Li5PS (space group P4/mmm) by vdW-DF-cx → E_form -0.98 eV/atom
Mo2 Re1 S1 Se5 (space group #8) by HSE06+D3(BJ) → E_form -0.61 eV/atom